Q: What does r2SCAN give for Br1 Cl5 Lu1 Rb3 (P1, No. 1) (remark: doubtful)?
A: The hole mass (harmonic mean over directions) is 4.977 m_e.

Q: What does HISS give for ordered Mo0.25W0.75O3 (Pm, No. 6) (remark: doubtful)?
A: The hole mass (harmonic mean over directions) is 1.352 m_e.